Simulation summary

amorphous AlN, one Kr atom, at one cell's lowest site, centred 1.98 Å from the nearest atom of the undisturbed glass, closest contact Kr to N 2.63 Å; rev-vdW-DF2 on r2SCAN+rVV10 geometries (remark: not checked against measurements; a learned potential made the glass; bonds of the glass change); E_sol (vs. free gas, < 0 if bound) 3.10 eV
amorphous SiO₂ with 4.1 OH/nm², tricarbonyl(2,3-dimethylbutadiene)ruthenium adsorbed on a full inhibitor layer of trimethoxy(propyl)silane (bound by Si(nPr)(OMe)3 + H* → SiC5H13O2* + CH4O; 2.8 per nm²), slab cell with a surface area of 1.45 nm²; r2SCAN+rVV10 (remark: not checked against measurements; one patch of a glass that a learned potential made; the slab has a lower form); adsorption energy of the intact molecule, negative when bound -0.60 eV
EtCp* + O* → cyclo[C(CHCH₃)CHCHCHCH]* + OH* on Ru(101̄1); rev-vdW-DF2 (remark: not checked against measurements); reaction energy relative to isolated adsorbed species, without coadsorbate interactions -0.03 eV
nickel monosilicide (NiSi) in Pnma, MnP-type cell with c > a > b, compressive load parallel to [001], lateral and shear stresses relaxed; r²SCAN (remark: not well converged with the k-mesh, so an early peak may not be real); true compressive stress at 0.8% compression 1.30 GPa; true compressive stress at 2% compression 3.23 GPa; true compressive stress at 4% compression 5.83 GPa; true compressive stress at 6% compression 8.71 GPa; true compressive stress at 8% compression 9.94 GPa; true compressive stress at 9% compression 9.72 GPa
a-InGaZnO (In:Ga:Zn = 5:1:6), In atom (bonded to 6 O; 3.88 Å from the defect) at an O vacancy holding one H (charge +1; as H on metal; the missing O was bonded to 1 In, 1 Ga and 1 Zn; nearest metals Zn at 1.8 Å, Ga at 2.0 Å, In at 2.7 Å, Zn at 3.3 Å and Zn at 3.4 Å); r²SCAN (remark: such values missed their lab check, which had only other elements; a learned potential made the glass); QCC C_Q for In-115 104 MHz; η (EFG) 0.53
(001)-oriented monoclinic ZrO₂ on amorphous SiO₂, mean line of the regular Si atoms inside the amorphous SiO2 in a stack; r2SCAN ΔSCF on HSE06 geometries (remark: one small model of the interface); core-level Si 2p binding energy (from the valence band maximum of monoclinic ZrO2, calibrated to one measured line) 100.93 eV
AlO adsorbed on the W (110) facet; RPBE//rev-vdW-DF2 (remark: the same calculation in rev-vdW-DF2 missed its lab check); formation energy relative to Al(s), H₂O(g) and H₂(g) -1.42 eV
thallium monosulfide (TlS) in R3̄m, r2SCAN lattice parameters and atomic positions; PBEsol + Boltzmann transport with a constant mean free path (remark: the same calculation in r2SCAN missed its lab check; without dispersion, so weakly bound layers or chains may lie too far apart; it has a gap, or nearly one, in some functional, so may be no metal; so anisotropic that a polycrystal's value can lie far from the mean); Hall carrier density at 295 K from the absolute value of the average Hall coefficient 0.133 ×10²² cm⁻³; Hall mobility per nanometre of carrier mean free path (T = 295 K) 3.62 cm²/(V s)
a-HfO₂/a-SiO₂ between TiN(001) electrodes with 1.7 extra O atoms per nm², O atom (bonded to 3 Hf at 2.05 to 2.25 Å; 2.9 Å from the defect's centre; 4.3 Å into the amorphous HfO2 from the electrode's outer plane) at interstitial O (2.0 Å into the amorphous HfO2 from the electrode's outer plane) in a stack; PBEsol ΔSCF on r2SCAN geometries (remark: atoms' shifts narrowly missed their lab check; one small model of the interface; includes a wider rearrangement of the stack; atoms move off their sites; the oxide's binding energies are probably too high); XPS binding energy of O 1s with respect to the Fermi level, calibrated to a single experimental line 531.07 eV
monoclinic ZrO2 in P21/c, interstitial F next to interstitial H, in its lowest form at each charge; HSE (remark: not checked against measurements); hydrostatic strain-induced shift in formation energy for charge state q = 0 at ΔV/V = -1.5% 82 meV; hydrostatic strain-induced shift in formation energy for charge state q = 0 at ΔV/V = +1.5% -68 meV; E_form(ε_biax = -2%) − E_form(ε_biax = 0), (001) plane, q = 0 35 meV; E_form(ε_biax = +2%) − E_form(ε_biax = 0), (001) plane, q = 0 -6 meV; formation energy relative to the unstrained crystal at -1% strain under [100] uniaxial stress, defect charge 0 -27 meV; formation energy relative to the unstrained crystal at +1% strain under [100] uniaxial stress, defect charge 0 22 meV
InGaZnO₄ (amorphous, low density, 5.53 g/cm³), O atom (bonded to 2 In and 1 Zn at 2.01 to 2.11 Å), melt-quench model no. 8, without defects; r²SCAN (remark: such values missed their lab check; a learned potential made the glass); ¹⁷O QCC (C_Q) 5.09 MHz; η (EFG) 0.09
beta-silicon nitride, Ti at an interstitial site (Tiᵢ), spin-polarized, total moment 3 μB at charge state +1 and 2 μB at charge state 0; HSE (remark: one charge is never the lowest (negative U); such values missed their lab check); spectral width of the emission at T = 0 K (h⁺ capture, initial q = 0) 0.55 eV
PF adsorbed on the Mo/N-terminated (001) surface of β-Mo₂N; rev-vdW-DF2 (remark: some starts fell apart, so it may be short-lived); net Bader charge of the adsorbate -0.71 e; adsorption-induced work function shift Δφ for a surface area of 1.08 nm² per adsorbate 0.54 eV; upper end of the adsorbate's harmonic vibrational spectrum 703 cm⁻¹
isolated slab with 5 metal-atom layers built from bulk P21/c HfO₂ in the (111) orientation, 1 HCl adsorbed on each surface per 49 Å² cell; one-shot HSE06 on r2SCAN+rVV10 orbitals and geometries (remark: not checked against measurements); surface formation energy (mean of both faces, relative to the crystal and free HCl at 0 K) 0.76 J/m2; energy with respect to the bulk monoclinic (P21/c) phase and isolated HCl at 0 K 229.4 meV per cation; average adsorption energy E_ads per HCl molecule, referenced to the clean slab (negative if favourable) -1.804 eV
regular Si-Si bond near the interface of SiO2 on Si(001) under 1.5% biaxial compression, 1.5 Å into the Si from interface 1, at a site bonded to 1 O + 3 Si, Fermi level at the VBM of Si; r²SCAN (remark: one site in one model; not checked against measurements); formation energy of the +2 charge state from the as-built neutral site 1.65 eV
Pca2_1 HfO₂ (001) slab in vacuum (6 cation layers), polar axis c, 1×2 cell, with 2 × (OH⁻ added on the positive face and H⁺ added on the negative face), doped with 1 Al for Hf and 1 interstitial H per 52 Å² cell, dopants in the outermost cation layer at the polarization's negative face; PBEsol on r2SCAN+rVV10 geometries (remark: the same calculation in r2SCAN+rVV10 missed its lab check); dopant segregation energy referenced to the central layers of the film (negative values favour segregation) -1.447 eV per Al
splitting of chemisorbed SiBr₃Cl into adsorbed SiBr₂Cl and a bromine adatom on Si-terminated NbSi₂(101̄2); harmonic transition-state theory on r2SCAN+rVV10//rev-vdW-DF2 (remark: the same calculation in rev-vdW-DF2 missed its lab check on barriers); log10 k_f(200 °C) in s⁻¹ 8.8; log10 k_f(300 °C) in s⁻¹ 9.5; log10 k_f(400 °C) in s⁻¹ 9.9; log10(k_rev/s⁻¹) at 300 °C, per site at unit coverages -3.4; reactive sticking coefficient at 300 °C (log10) -3.5
bare CoSi₂(111) slab whose topmost trilayer is Si–Co–Si, Cl atom (bonded to Si of the surface) of reacted MoCl5 (split into Cl3Mo (on Co and Si), Cl (on Co and Si) and Cl (on Si)), surface coverage 0.91 nm⁻²; r2SCAN ΔSCF on r2SCAN+rVV10 geometries (remark: its lab check passed, but had no case like this; other products may be lower); Fermi-referenced Cl 2p3/2 XPS binding energy calibrated to a single measured peak 198.30 eV
the gas-phase dissociation PbOF2⁻ → PbF2⁻ + O; ωB97M-V//ωB97X-D3(BJ) (remark: not checked against measurements); dissociation energy at 0 K 3.33 eV
gaseous CHCCHCHCHO; PBE0-D3(BJ); permanent electric dipole moment 3.48 D; HOMO level -7.69 eV; calculated E_LUMO − E_HOMO 5.14 eV; zero-point energy (ZPE) 186.8 kJ/mol; entropy S°(T) at T = 298 K 323 J/(mol K)
gaseous WO2I2, name: diiododioxotungsten; ωB97M-V//ωB97X-D3(BJ) (remark: not checked against measurements); IE_v 10.14 eV; IP_ad 10.14 eV; adiabatic electron affinity 2.65 eV
amorphous In-Ga oxide (In:Ga = 1:5), H atom (neighbours Ga at 1.66 Å (which has 3 O), Ga at 1.71 Å (4 O); nearest O at 2.46 and 2.63 Å) at an O vacancy holding one H (charge 0; as H on metal; the missing O was bonded to 3 Ga; nearest metals Ga at 1.8 Å, Ga at 1.9 Å, Ga at 2.2 Å, Ga at 3.3 Å and In at 3.9 Å); HSE06 on r2SCAN geometries (remark: a learned potential made the glass; the structure isn't a minimum in HSE06; this form is never the stable one in HSE06); s contribution to the local spin moment in the PAW sphere 0.002 electrons
polar Pca2₁ ZrO₂ containing Sc on 6.25% of cation sites together with compensating O-site vacancies on 1.56% of O sites, zero external stress, one special quasi-random Zr₃₀Sc₂O₆₃ cell, domain-wall-free switching with interchange of the spacer and polar layers; GGA-PBEsol (remark: not checked against measurements); barrier height for polarization switching 35.4 meV per formula unit; energy difference between the reversed and initial states at fixed dopant positions 13.9 meV per formula unit; P_s = ΔP/2 along the c axis 49.9 μC/cm2
freestanding (0001)-oriented film of wurtzite GaN (P63mc, 6 cation layers thick), (2×2) cell, OH⁻(ads) on the (+) face, H⁺(ads) on the (−) face, 3 of each per 35 Å²; r2SCAN+rVV10 (remark: not checked against measurements); average nearest-neighbour bond length in cation plane 1 starting from the polarisation's positive face 1.941 angstrom; average nearest-neighbour bond length in cation plane 2 starting from the polarisation's positive face 1.950 angstrom; average nearest-neighbour bond length in cation plane 3 starting from the polarisation's positive face 1.948 angstrom; average nearest-neighbour bond length in cation plane 4 starting from the polarisation's positive face 1.948 angstrom; average nearest-neighbour bond length in cation plane 5 starting from the polarisation's positive face 1.949 angstrom; average nearest-neighbour bond length in cation plane 6 starting from the polarisation's positive face 1.937 angstrom